DFT results

formula, space group, system, functional, result
V2W, P-3m1, -, AM05, density of states within about 0.4 eV of the Fermi level 1.162 states/eV per atom
ZrAl, P4/mmm, -, r²SCAN+D3(BJ), "resistivity times mean free path, ρλ (in the basal plane) 8.552 10⁻¹⁶ Ω m²; resistivity times mean free path, ρλ (along c) 13.49 10⁻¹⁶ Ω m²"
Ba2LaTaO6, C2/m, -, LDA, calculated smallest direct gap 3.649 eV
RbLiSnCl6, P312, at 2 GPa, r2SCAN, lowest optical phonon at the zone centre (negative if imaginary) 44.91 cm⁻¹; mean electronic relative permittivity 2.725; long-wavelength refractive index (mean over directions) 1.651; birefringence (extraordinary less ordinary index) -0.065
Mg4SnSe2Te3, R3m, -, PET-OMAD-S (machine-learned potential), elastic constant C44 35.29 GPa; Poisson's ratio (Hill average) 0.260; longitudinal speed of sound in a polycrystal 4.225 km/s; transverse speed of sound in a polycrystal 2.407 km/s; elastic Debye temperature 274.3 K
Ca3CoO6, C2/m, -, r2SCAN, magnetic moment 0.30 μB per atom
Cd3ZnSTe3, P3m1, -, HSE06, formation energy -0.61 eV per atom
ScGa5N6, P3m1, -, r2SCAN, lowest optical phonon at the zone centre (negative if imaginary) 60.89 cm⁻¹; mean lattice thermal conductivity at 300 K 91.00 W/(m K); lattice thermal conductivity across the c axis at 300 K 110.4 W/(m K); mean lattice thermal conductivity at 300 K with a single isotope of each element 103.1 W/(m K)